DFT results

Task: estimate the r²SCAN result for CdBi3N [Pm-3m].
Answer: ΔHf 0.62 eV per atom

Q: What does GGA-PBEsol give for Ca₂MgCdO₄ [Cmmm, no. 65]?
A: The ΔHf is -2.43 eV per atom.

Q: What does r²SCAN give for WMoRuCu [Pmm2]?
A: The ΔHf is 0.18 eV per atom.

Q: What does r²SCAN give for Rb₂NaCdF₆ [Fm3̄m, no. 225]?
A: The ΔHf is -2.55 eV per atom.

Task: estimate the HSE result for BaSrBeAs2 [Cmc21].
Answer: ΔHf -1.01 eV per atom

Task: estimate the vdW-DF-C09 result for Zn6SSe4Te [P3m1].
Answer: ΔHf -0.58 eV per atom

Q: What does r²SCAN give for AuGeSb [P2₁3, no. 198]?
A: The ΔHf is 0.01 eV per atom.

Q: What does GGA-PBEsol give for Y₃ScCu₄ [P4/mmm, no. 123]?
A: The ΔHf is -0.23 eV per atom.

Task: estimate the PBEsol+D3(BJ) result for LiBaGaBi₂ [I4̄m2, no. 119] (remark: doubtful: it includes the strain energy of another functional's geometry).
Answer: ΔHf -0.58 eV per atom

Task: estimate the GGA-PBEsol result for Y3Se2SF3 [R32].
Answer: ΔHf -2.94 eV per atom

Task: estimate the optB88-vdW result for Ra₂LaAsO₆ [Fm3̄m, no. 225].
Answer: ΔHf -2.78 eV per atom

Q: What does GGA-PBEsol give for Hf₂N₂S [P6₃/mmc, no. 194]?
A: The ΔHf is -1.92 eV per atom.

Q: What does RPA@r2SCAN give for PdCuO₂ [R3̄m, no. 166]?
A: The ΔHf is -0.43 eV per atom.

Q: What does revTPSS give for Ba₃GeO [Pm3̄m, no. 221]?
A: The ΔHf is -1.38 eV per atom.

Task: estimate the PET-OMat-S (machine-learned potential) result for Ni₂Cu₂Al [I4/mmm, no. 139].
Answer: ΔHf -0.26 eV per atom

Q: What does AM05 give for Ca₆Mg₃AgAu₂ [Cmmm, no. 65]?
A: The ΔHf is -0.32 eV per atom.

Q: What does HSE give for scheelite LuVO₄?
A: The ΔHf is -3.10 eV per atom.

Task: estimate the GGA-PBEsol result for BeZnTe2 [Cm].
Answer: ΔHf -0.36 eV per atom

Q: What does WC give for Ga₂Se₂Te [Immm, no. 71]?
A: The ΔHf is -0.29 eV per atom.

Task: estimate the PET-OMAD-S (machine-learned potential) result for Al2Tl2SSe3 [P3m1].
Answer: ΔHf -0.71 eV per atom

Q: What does GGA-PBEsol give for InGa6As7 [R3m]?
A: The ΔHf is -0.28 eV per atom.

Q: What does LDA give for Ba₃BeN₂Se [P4/mmm, no. 123]?
A: The ΔHf is -0.99 eV per atom.

Q: What does r²SCAN give for HPbSI [C2/m, no. 12] (remark: doubtful: it includes the strain energy of another functional's geometry)?
A: The ΔHf is -0.58 eV per atom.

Task: estimate the SevenNet-0+D3(BJ) (machine-learned potential) result for AgInRuH6 [P312].
Answer: ΔHf 0.01 eV per atom